Calculated properties

gas-phase reaction SbCl2(OtBu) → SbCl2 + OtBu
functional: a collision-limit estimate on ωB97M-V//PBE0-D3(BJ)
remark: not checked against measurements
log10(k∞,max/s⁻¹) at 200 °C: -13.7
log10(k∞,max/s⁻¹) at 300 °C: -7.9
log10(k∞,max/s⁻¹) at 400 °C: -3.8

gas-phase reaction Ga(thd) → Ga + thd, thd: 2,2,6,6-tetramethyl-3,5-heptanedionato
functional: a collision-limit estimate on ωB97M-V//PBE0-D3(BJ)
remark: not checked against measurements
log10(k∞,max/s⁻¹) at 200 °C: -28.9
log10(k∞,max/s⁻¹) at 300 °C: -20.7
log10(k∞,max/s⁻¹) at 400 °C: -14.9

gas-phase reaction AlHI2 → AlHI + I
functional: a collision-limit estimate on ωB97M-V//PBE0-D3(BJ)
remark: not checked against measurements
log10(k∞,max/s⁻¹) at 200 °C: -20.0
log10(k∞,max/s⁻¹) at 300 °C: -13.6
log10(k∞,max/s⁻¹) at 400 °C: -9.1

gas-phase reaction Ir(thd)(chd) → Ir(chd) + thd, chd: 1,3-cyclohexadiene, thd: 2,2,6,6-tetramethyl-3,5-heptanedionato
functional: a collision-limit estimate on ωB97M(2)//PBE0-D3(BJ)
remark: not checked against measurements
log10(k∞,max/s⁻¹) at 200 °C: -36.3
log10(k∞,max/s⁻¹) at 300 °C: -26.0
log10(k∞,max/s⁻¹) at 400 °C: -18.8

gas-phase reaction Zr(OMe)3(OtBu) → Zr(OMe)2(OtBu) + OMe
functional: a collision-limit estimate on ωB97M-V//PBE0-D3(BJ)
remark: not checked against measurements
log10(k∞,max/s⁻¹) at 200 °C: -31.6
log10(k∞,max/s⁻¹) at 300 °C: -22.6
log10(k∞,max/s⁻¹) at 400 °C: -16.2

gas-phase reaction [Be(OH)2]2 → 2 Be(OH)2
functional: a collision-limit estimate on PBE0-D3(BJ)
remark: not checked against measurements
log10(k∞,max/s⁻¹) at 200 °C: -5.0
log10(k∞,max/s⁻¹) at 300 °C: -0.8
log10(k∞,max/s⁻¹) at 400 °C: 2.1

gas-phase reaction HfCl(OiPr)3 → HfCl(OiPr)2 + OiPr
functional: a collision-limit estimate on ωB97M-V//PBE0-D3(BJ)
remark: not checked against measurements
log10(k∞,max/s⁻¹) at 200 °C: -35.8
log10(k∞,max/s⁻¹) at 300 °C: -26.1
log10(k∞,max/s⁻¹) at 400 °C: -19.2

the gas-phase reaction SiCl2(NMe2)2 → SiCl(NMe2)2 + Cl
functional: a collision-limit estimate on PBE0-D3(BJ)
remark: not checked against measurements
log10(k∞,max/s⁻¹) at 200 °C: -34.0
log10(k∞,max/s⁻¹) at 300 °C: -25.0
log10(k∞,max/s⁻¹) at 400 °C: -18.7

gas-phase reaction Cu(allyl) → Cu + allyl
functional: a collision-limit estimate on ωB97M(2)//PBE0-D3(BJ)
remark: not checked against measurements
log10(k∞,max/s⁻¹) at 200 °C: -4.9
log10(k∞,max/s⁻¹) at 300 °C: -1.3
log10(k∞,max/s⁻¹) at 400 °C: 1.2

gas-phase reaction GaCl2(OtBu) → GaCl(OtBu) + Cl
functional: a collision-limit estimate on PBE0-D3(BJ)
remark: not checked against measurements
log10(k∞,max/s⁻¹) at 200 °C: -27.2
log10(k∞,max/s⁻¹) at 300 °C: -19.5
log10(k∞,max/s⁻¹) at 400 °C: -14.1

the gas-phase reaction ZrBr2 → ZrBr + Br
functional: a collision-limit estimate on ωB97M-V//PBE0-D3(BJ)
remark: not checked against measurements; a ground state's spin is unsure; spin-orbit coupling is treated only roughly
log10(k∞,max/s⁻¹) at 200 °C: -33.7
log10(k∞,max/s⁻¹) at 300 °C: -25.1
log10(k∞,max/s⁻¹) at 400 °C: -19.0

gas-phase reaction In(allyl)Cl2 → InCl2 + allyl
functional: a collision-limit estimate on ωB97M(2)//PBE0-D3(BJ)
remark: not checked against measurements
log10(k∞,max/s⁻¹) at 200 °C: -3.8
log10(k∞,max/s⁻¹) at 300 °C: 0.1
log10(k∞,max/s⁻¹) at 400 °C: 2.8

gas-phase reaction GaHBr2 → GaHBr + Br
functional: a collision-limit estimate on CCSD(T)//PBE0-D3(BJ)
remark: not checked against measurements
log10(k∞,max/s⁻¹) at 200 °C: -23.6
log10(k∞,max/s⁻¹) at 300 °C: -16.6
log10(k∞,max/s⁻¹) at 400 °C: -11.6

gas-phase reaction NbCl5(NH2Me) → NbCl5 + MeNH2
functional: a collision-limit estimate on ωB97M-V//PBE0-D3(BJ)
remark: not checked against measurements
log10(k∞,max/s⁻¹) at 200 °C: 4.8
log10(k∞,max/s⁻¹) at 300 °C: 7.1
log10(k∞,max/s⁻¹) at 400 °C: 8.7

the gas-phase reaction BiBr2 → BiBr + Br
functional: a collision-limit estimate on CCSD(T)//PBE0-D3(BJ)
remark: not checked against measurements; spin-orbit coupling is treated only roughly
log10(k∞,max/s⁻¹) at 200 °C: -7.4
log10(k∞,max/s⁻¹) at 300 °C: -3.5
log10(k∞,max/s⁻¹) at 400 °C: -0.8

gas-phase reaction Bi(NCO)3 → Bi(NCO)2 + NCO
functional: a collision-limit estimate on ωB97M(2)//PBE0-D3(BJ)
remark: not checked against measurements
log10(k∞,max/s⁻¹) at 200 °C: -14.2
log10(k∞,max/s⁻¹) at 300 °C: -8.4
log10(k∞,max/s⁻¹) at 400 °C: -4.3

gas-phase reaction RhCp(CO)(OH2) → RhCp(OH2) + CO
functional: a collision-limit estimate on ωB97M-V//PBE0-D3(BJ)
remark: not checked against measurements; unsure, as CCSD(T) disagrees
log10(k∞,max/s⁻¹) at 200 °C: -1.3
log10(k∞,max/s⁻¹) at 300 °C: 2.2
log10(k∞,max/s⁻¹) at 400 °C: 4.7

gas-phase reaction CaCp2 → CaCp + Cp
functional: a collision-limit estimate on r2SCAN-D4//PBE0-D3(BJ)
remark: not checked against measurements
log10(k∞,max/s⁻¹) at 200 °C: -22.7
log10(k∞,max/s⁻¹) at 300 °C: -15.3
log10(k∞,max/s⁻¹) at 400 °C: -10.1

gas-phase reaction Cu(acac)(thf) → Cu(acac) + THF, acac: acetylacetonato, thf: tetrahydrofuran
functional: a collision-limit estimate on r2SCAN-D4//PBE0-D3(BJ)
remark: not checked against measurements
log10(k∞,max/s⁻¹) at 200 °C: 8.0
log10(k∞,max/s⁻¹) at 300 °C: 9.7
log10(k∞,max/s⁻¹) at 400 °C: 11.0

gas-phase reaction Si(iBu)4 → Si(iBu)3 + iBu
functional: a collision-limit estimate on ωB97M(2)//PBE0-D3(BJ)
remark: not checked against measurements
log10(k∞,max/s⁻¹) at 200 °C: -19.3
log10(k∞,max/s⁻¹) at 300 °C: -12.1
log10(k∞,max/s⁻¹) at 400 °C: -7.0

the gas-phase reaction Ge(GeH3)Cl3 → GeCl3 + GeH3
functional: a collision-limit estimate on r2SCAN-D4//PBE0-D3(BJ)
remark: not checked against measurements
log10(k∞,max/s⁻¹) at 200 °C: -10.2
log10(k∞,max/s⁻¹) at 300 °C: -5.2
log10(k∞,max/s⁻¹) at 400 °C: -1.7

the gas-phase reaction Ir(iPr-amd)(chd) → Ir(chd) + iPr-amd, chd: 1,3-cyclohexadiene, iPr-amd: N,N'-diisopropylacetamidinato
functional: a collision-limit estimate on ωB97M-V//PBE0-D3(BJ)
remark: not checked against measurements
log10(k∞,max/s⁻¹) at 200 °C: -33.8
log10(k∞,max/s⁻¹) at 300 °C: -24.2
log10(k∞,max/s⁻¹) at 400 °C: -17.4

gas-phase reaction [La(vinyl)3]2 → 2 La(vinyl)3
functional: a collision-limit estimate on CCSD(T)//PBE0-D3(BJ)
remark: not checked against measurements
log10(k∞,max/s⁻¹) at 200 °C: -2.4
log10(k∞,max/s⁻¹) at 300 °C: 1.5
log10(k∞,max/s⁻¹) at 400 °C: 4.2

gas-phase reaction BMe2(OMe) → BMe2 + OMe
functional: a collision-limit estimate on CCSD(T)//PBE0-D3(BJ)
remark: not checked against measurements
log10(k∞,max/s⁻¹) at 200 °C: -44.1
log10(k∞,max/s⁻¹) at 300 °C: -33.0
log10(k∞,max/s⁻¹) at 400 °C: -25.2

the gas-phase reaction Ca(tfac)2 → Ca(tfac) + tfac, tfac: trifluoroacetylacetonato
functional: a collision-limit estimate on r2SCAN-D4//PBE0-D3(BJ)
remark: not checked against measurements
log10(k∞,max/s⁻¹) at 200 °C: -37.7
log10(k∞,max/s⁻¹) at 300 °C: -27.5
log10(k∞,max/s⁻¹) at 400 °C: -20.3

gas-phase reaction TiCp(NEtMe)3 → TiCp(NEtMe)2 + NEtMe
functional: a collision-limit estimate on PBE0-D3(BJ)
remark: not checked against measurements
log10(k∞,max/s⁻¹) at 200 °C: -7.2
log10(k∞,max/s⁻¹) at 300 °C: -2.3
log10(k∞,max/s⁻¹) at 400 °C: 1.1

gas-phase reaction Zn(NHtBu)2 → Zn(NHtBu) + NHtBu
functional: a collision-limit estimate on CCSD(T)//PBE0-D3(BJ)
remark: not checked against measurements
log10(k∞,max/s⁻¹) at 200 °C: -18.2
log10(k∞,max/s⁻¹) at 300 °C: -11.5
log10(k∞,max/s⁻¹) at 400 °C: -6.7

gas-phase reaction [ZnH2]2 → 2 ZnH2
functional: a collision-limit estimate on CCSD(T)//PBE0-D3(BJ)
remark: not checked against measurements
log10(k∞,max/s⁻¹) at 200 °C: 9.1
log10(k∞,max/s⁻¹) at 300 °C: 10.1
log10(k∞,max/s⁻¹) at 400 °C: 10.9

the gas-phase reaction AsI3 → AsI2 + I
functional: a collision-limit estimate on PBE0-D3(BJ)
remark: not checked against measurements
log10(k∞,max/s⁻¹) at 200 °C: -3.3
log10(k∞,max/s⁻¹) at 300 °C: 0.3
log10(k∞,max/s⁻¹) at 400 °C: 2.7

gas-phase reaction ZnI → Zn + I
functional: a collision-limit estimate on ωB97M-V//PBE0-D3(BJ)
remark: not checked against measurements
log10(k∞,max/s⁻¹) at 200 °C: 3.5
log10(k∞,max/s⁻¹) at 300 °C: 5.3
log10(k∞,max/s⁻¹) at 400 °C: 6.6

the gas-phase reaction Ge(NH2)(NMe2)3 → Ge(NMe2)3 + NH2
functional: a collision-limit estimate on CCSD(T)//PBE0-D3(BJ)
remark: not checked against measurements
log10(k∞,max/s⁻¹) at 200 °C: -21.3
log10(k∞,max/s⁻¹) at 300 °C: -14.3
log10(k∞,max/s⁻¹) at 400 °C: -9.5

gas-phase reaction Os(PF3)5 → Os(PF3)4 + PF3
functional: a collision-limit estimate on r2SCAN-D4//PBE0-D3(BJ)
remark: not checked against measurements
log10(k∞,max/s⁻¹) at 200 °C: -4.3
log10(k∞,max/s⁻¹) at 300 °C: -0.1
log10(k∞,max/s⁻¹) at 400 °C: 2.8